Simulation summary

Formula	Space group	System	Functional	Result
CaMg3Se4	Cm	-1.2% uniaxial strain along [010]	DFT (r2SCAN)	lattice parameter a 15.83 Å; unit-cell parameter b 4.274 Å; lattice constant c 7.601 Å; density ρ 3.148 g/cc; mean nearest-neighbour distance 2.597 Å; min. Mg–1NN distance 2.540 Å
Bi3SbS3Te3	Pm	-	r2SCAN+D3(BJ)	lattice parameter a 7.205 Å; unit-cell parameter b 4.157 Å; lattice constant c 10.32 Å; density ρ 6.785 g/cc; mean nearest-neighbour distance 2.896 Å; lattice parameter β (conventional cell) 103.6 degrees
YPdP	P6<sub>3</sub>/mmc, #194	-	DFT (r2SCAN)	lattice parameter a 4.147 Å; lattice constant c 7.571 Å; density ρ 6.666 g/cc; mean nearest-neighbour distance 2.613 Å; min. Pd–1NN distance 2.394 Å; longest Pd bond length in the first coordination shell 2.394 Å
In<sub>3</sub>GaAs<sub>4</sub>	P-4m2, #115	-0.75% (110) biaxial strain	DFT (r2SCAN)	lattice parameter a 4.238 Å; lattice constant c 11.94 Å; density ρ 5.530 g/cc; mean nearest-neighbour distance 2.576 Å; min. As–1NN distance 2.499 Å; longest As bond length in the first coordination shell 2.628 Å
Al<sub>3</sub>P<sub>2</sub>As	Imm2, #44	-0.8% (001) biaxial strain	DFT (r2SCAN)	lattice parameter a 3.887 Å; unit-cell parameter b 11.65 Å; lattice constant c 5.579 Å; density ρ 2.862 g/cc; mean nearest-neighbour distance 2.376 Å; min. Al–1NN distance 2.365 Å
Ce<sub>4</sub>Mn<sub>4</sub>SiGe<sub>3</sub>	I4mm, #107	under 5 GPa pressure	DFT (r2SCAN)	lattice parameter a 5.877 Å; lattice constant c 12.58 Å; density ρ 7.843 g/cc; mean nearest-neighbour distance 2.521 Å; min. Si–1NN distance 2.350 Å; longest Si bond length in the first coordination shell 2.350 Å
Hf<sub>2</sub>AlB<sub>6</sub>	P6/mmm, #191	-	DFT (r2SCAN)	lattice parameter a 5.350 Å; lattice constant c 3.424 Å; density ρ 8.781 g/cc; mean nearest-neighbour distance 2.001 Å
InGa2P2Sb	Cm	-	hybrid DFT (HSE06)	lattice parameter a 13.59 Å; unit-cell parameter b 4.117 Å; lattice constant c 5.848 Å; density ρ 4.909 g/cc; mean nearest-neighbour distance 2.443 Å; average nearest-neighbor distance around In (CN = 4) 2.618 Å